First-principles data

According to scalar-relativistic r2SCAN, an isolated neutral Nb–Tl atom pair (spin treatment: unrestricted, state: lowest found) (remark: spin-contaminated, so the true ground state's may differ) has a net number of unpaired spins at a separation of 0.35 Å of 0.00, a net number of unpaired spins at a separation of 0.45 Å of 2, a net number of unpaired spins at a separation of 0.5 Å of 2 and a net number of unpaired spins at a separation of 1.2 Å of 2.

At the scalar-relativistic r2SCAN level, an isolated pair of neutral N and Na atoms (lowest electronic state found, spin-unrestricted) shows a net number of unpaired spins at a separation of 1.3 Å of 0.00, a net number of unpaired spins at a separation of 1.4 Å of 2, a net number of unpaired spins at a separation of 1.5 Å of 2, a net number of unpaired spins at a separation of 1.6 Å of 2, a net number of unpaired spins at a separation of 1.8 Å of 2 and a net number of unpaired spins at a separation of 2 Å of 2.

According to scalar-relativistic CCSD(T), an isolated neutral Li–Lu atom pair (spin treatment: unrestricted, state: lowest found) (remark: unlike r2SCAN's) has a net number of unpaired spins at a separation of 0.125 Å of 4 and a net number of unpaired spins at a separation of 0.35 Å of 2.

At the scalar-relativistic r2SCAN level, an isolated neutral C–Sc atom pair (spin treatment: unrestricted, state: lowest found) shows a net number of unpaired spins at a separation of 0.1 Å of 3, a net number of unpaired spins at a separation of 0.125 Å of 3, a net number of unpaired spins at a separation of 0.2 Å of 3, a net number of unpaired spins at a separation of 0.25 Å of 1, a net number of unpaired spins at a separation of 0.3 Å of 1 and a net number of unpaired spins at a separation of 0.35 Å of 1.

At the scalar-relativistic PBE0 level, an isolated neutral Sb–Re atom pair (spin treatment: unrestricted, state: lowest found) (remark: unlike r2SCAN's) shows a net number of unpaired spins at a separation of 0.45 Å of 2, a net number of unpaired spins at a separation of 1.8 Å of 2 and a net number of unpaired spins at a separation of 2.4 Å of 2.

At the scalar-relativistic r2SCAN level, an isolated neutral Co–Pd atom pair (spin treatment: unrestricted, state: lowest found) shows a net number of unpaired spins at a separation of 0.3 Å of 1, a net number of unpaired spins at a separation of 0.35 Å of 1, a net number of unpaired spins at a separation of 0.4 Å of 1, a net number of unpaired spins at a separation of 0.45 Å of 1, a net number of unpaired spins at a separation of 0.5 Å of 1 and a net number of unpaired spins at a separation of 0.6 Å of 3.

At the scalar-relativistic CCSD(T) level, an isolated neutral Cr–Ir atom pair (spin treatment: unrestricted, state: lowest found) (remark: unlike r2SCAN's) shows a net number of unpaired spins at a separation of 0.5 Å of 1.

At the scalar-relativistic MP2 level, an isolated neutral H–Zr atom pair (spin treatment: unrestricted, state: lowest found) (remark: unlike r2SCAN's) shows a net number of unpaired spins at a separation of 1.4 Å of 1 and a net number of unpaired spins at a separation of 1.5 Å of 1.

According to scalar-relativistic MP2, an isolated neutral S–W atom pair (spin treatment: unrestricted, state: lowest found) (remark: unlike r2SCAN's) has a net number of unpaired spins at a separation of 0.7 Å of 0.00, a net number of unpaired spins at a separation of 1.3 Å of 2, a net number of unpaired spins at a separation of 1.4 Å of 2, a net number of unpaired spins at a separation of 1.5 Å of 2 and a net number of unpaired spins at a separation of 1.6 Å of 2.

According to scalar-relativistic PBE0, an isolated pair of neutral Ge and Rb atoms (lowest electronic state found, spin-unrestricted) (remark: unlike r2SCAN's) has a net number of unpaired spins at a separation of 0.5 Å of 1 and a net number of unpaired spins at a separation of 2.2 Å of 1.

At the scalar-relativistic r2SCAN level, an isolated pair of neutral Ge and W atoms (lowest electronic state found, spin-unrestricted) shows a net number of unpaired spins at a separation of 1.5 Å of 4, a net number of unpaired spins at a separation of 1.6 Å of 4, a net number of unpaired spins at a separation of 1.8 Å of 4, a net number of unpaired spins at a separation of 2 Å of 4 and a net number of unpaired spins at a separation of 2.2 Å of 4.

At the scalar-relativistic CCSD(T) level, an isolated neutral Cr–Ta atom pair (spin treatment: unrestricted, state: lowest found) (remark: unlike r2SCAN's) shows a net number of unpaired spins at a separation of 0.4 Å of 1.

At the scalar-relativistic LDA level, an isolated pair of neutral Co and Cu atoms (lowest electronic state found, spin-unrestricted) (remark: unlike r2SCAN's) shows a net number of unpaired spins at a separation of 0.5 Å of 0.00, a net number of unpaired spins at a separation of 0.9 Å of 0.00 and a net number of unpaired spins at a separation of 1.3 Å of 0.00.

According to scalar-relativistic r2SCAN, an isolated pair of neutral Nb and Rh atoms (lowest electronic state found, spin-unrestricted) has a net number of unpaired spins at a separation of 1.5 Å of 2.

At the scalar-relativistic r2SCAN level, an isolated neutral Be–Zr atom pair (spin treatment: unrestricted, state: lowest found) shows a net number of unpaired spins at a separation of 0.9 Å of 0.00, a net number of unpaired spins at a separation of 1 Å of 0.00, a net number of unpaired spins at a separation of 1.1 Å of 0.00, a net number of unpaired spins at a separation of 1.2 Å of 0.00, a net number of unpaired spins at a separation of 1.3 Å of 0.00 and a net number of unpaired spins at a separation of 1.4 Å of 0.00.

At the scalar-relativistic r2SCAN level, an isolated neutral Li–Cs atom pair (spin treatment: unrestricted, state: lowest found) shows a net number of unpaired spins at a separation of 2.4 Å of 0.00, a net number of unpaired spins at a separation of 2.6 Å of 0.00, a net number of unpaired spins at a separation of 2.8 Å of 0.00 and a net number of unpaired spins at a separation of 3 Å of 0.00.

According to scalar-relativistic r2SCAN, an isolated neutral Rb–Ag atom pair (spin treatment: unrestricted, state: lowest found) has a net number of unpaired spins at a separation of 0.8 Å of 0.00, a net number of unpaired spins at a separation of 0.9 Å of 0.00, a net number of unpaired spins at a separation of 1 Å of 0.00, a net number of unpaired spins at a separation of 1.1 Å of 0.00, a net number of unpaired spins at a separation of 1.2 Å of 0.00 and a net number of unpaired spins at a separation of 1.3 Å of 0.00.

At the scalar-relativistic r2SCAN level, an isolated neutral Cr–Co atom pair (spin treatment: unrestricted, state: lowest found) shows a net number of unpaired spins at a separation of 1.4 Å of 3 and a net number of unpaired spins at a separation of 1.5 Å of 3.

At the scalar-relativistic PBE0 level, an isolated neutral Sc–Hf atom pair (spin treatment: unrestricted, state: lowest found) (remark: unlike r2SCAN's) shows a net number of unpaired spins at a separation of 0.8 Å of 1.

At the scalar-relativistic r2SCAN level, an isolated neutral V–Ga atom pair (spin treatment: unrestricted, state: lowest found) shows a net number of unpaired spins at a separation of 0.25 Å of 2, a net number of unpaired spins at a separation of 0.3 Å of 2, a net number of unpaired spins at a separation of 0.35 Å of 2, a net number of unpaired spins at a separation of 0.4 Å of 2, a net number of unpaired spins at a separation of 0.45 Å of 2 and a net number of unpaired spins at a separation of 0.5 Å of 2.

At the scalar-relativistic MP2 level, an isolated neutral Ni–Mo atom pair (spin treatment: unrestricted, state: lowest found) (remark: less sure, as one determinant describes the pair poorly; unlike r2SCAN's) shows a net number of unpaired spins at a separation of 1.3 Å of 2, a net number of unpaired spins at a separation of 1.6 Å of 2 and a net number of unpaired spins at a separation of 2 Å of 6.

At the scalar-relativistic Hartree-Fock level, an isolated pair of neutral Si and Pb atoms (lowest electronic state found, spin-unrestricted) (remark: unlike r2SCAN's) shows a net number of unpaired spins at a separation of 0.25 Å of 0.00, a net number of unpaired spins at a separation of 0.35 Å of 0.00, a net number of unpaired spins at a separation of 0.4 Å of 0.00 and a net number of unpaired spins at a separation of 1.8 Å of 2.

At the scalar-relativistic LDA level, an isolated neutral Rh–Tl atom pair (spin treatment: unrestricted, state: lowest found) (remark: unlike r2SCAN's) shows a net number of unpaired spins at a separation of 1 Å of 0.00, a net number of unpaired spins at a separation of 1.2 Å of 0.00, a net number of unpaired spins at a separation of 2.2 Å of 0.00 and a net number of unpaired spins at a separation of 2.4 Å of 0.00.

At the scalar-relativistic r2SCAN level, an isolated pair of neutral Zr and Ta atoms (lowest electronic state found, spin-unrestricted) shows a net number of unpaired spins at a separation of 0.35 Å of 3, a net number of unpaired spins at a separation of 0.4 Å of 1, a net number of unpaired spins at a separation of 0.45 Å of 1, a net number of unpaired spins at a separation of 0.5 Å of 1, a net number of unpaired spins at a separation of 0.6 Å of 1 and a net number of unpaired spins at a separation of 0.7 Å of 1.

At the scalar-relativistic MP2 level, an isolated neutral Si–Ba atom pair (spin treatment: unrestricted, state: lowest found) (remark: unlike r2SCAN's) shows a net number of unpaired spins at a separation of 0.6 Å of 4 and a net number of unpaired spins at a separation of 2.4 Å of 0.00.

According to scalar-relativistic r2SCAN, an isolated pair of neutral Cr and Hf atoms (lowest electronic state found, spin-unrestricted) has a net number of unpaired spins at a separation of 0.3 Å of 2, a net number of unpaired spins at a separation of 0.35 Å of 2, a net number of unpaired spins at a separation of 0.4 Å of 0.00, a net number of unpaired spins at a separation of 0.45 Å of 0.00, a net number of unpaired spins at a separation of 0.5 Å of 0.00 and a net number of unpaired spins at a separation of 0.6 Å of 0.00.

At the scalar-relativistic MP2 level, an isolated neutral Cl–Tc atom pair (spin treatment: unrestricted, state: lowest found) (remark: unlike r2SCAN's) shows a net number of unpaired spins at a separation of 1.3 Å of 0.00 and a net number of unpaired spins at a separation of 1.4 Å of 0.00.

According to scalar-relativistic r2SCAN, an isolated pair of neutral La and W atoms (lowest electronic state found, spin-unrestricted) has a net number of unpaired spins at a separation of 1.5 Å of 1, a net number of unpaired spins at a separation of 1.6 Å of 1 and a net number of unpaired spins at a separation of 2.2 Å of 3.

According to scalar-relativistic LDA, an isolated pair of neutral Cd and Bi atoms (lowest electronic state found, spin-unrestricted) (remark: unlike r2SCAN's) has a net number of unpaired spins at a separation of 2.6 Å of 1.

According to scalar-relativistic r2SCAN, an isolated neutral P–Xe atom pair (spin treatment: unrestricted, state: lowest found) has a net number of unpaired spins at a separation of 2 Å of 1, a net number of unpaired spins at a separation of 2.2 Å of 1, a net number of unpaired spins at a separation of 2.4 Å of 1, a net number of unpaired spins at a separation of 2.6 Å of 3, a net number of unpaired spins at a separation of 2.8 Å of 3 and a net number of unpaired spins at a separation of 3 Å of 3.

According to scalar-relativistic r2SCAN, an isolated neutral B–Ti atom pair (spin treatment: unrestricted, state: lowest found) has a net number of unpaired spins at a separation of 0.35 Å of 1, a net number of unpaired spins at a separation of 0.4 Å of 1, a net number of unpaired spins at a separation of 0.45 Å of 1, a net number of unpaired spins at a separation of 0.5 Å of 1, a net number of unpaired spins at a separation of 0.6 Å of 1 and a net number of unpaired spins at a separation of 0.7 Å of 1.

At the scalar-relativistic r2SCAN level, an isolated neutral V–Se atom pair (spin treatment: unrestricted, state: lowest found) shows a net number of unpaired spins at a separation of 0.6 Å of 1, a net number of unpaired spins at a separation of 0.7 Å of 1, a net number of unpaired spins at a separation of 0.8 Å of 1, a net number of unpaired spins at a separation of 0.9 Å of 1, a net number of unpaired spins at a separation of 1 Å of 3 and a net number of unpaired spins at a separation of 1.1 Å of 5.